First-principles data

Crystal	Space group	Theory	⟨ωp⟩ [eV]
IrZn2	Cmcm	r²SCAN+rVV10, from the Fermi surface	5.25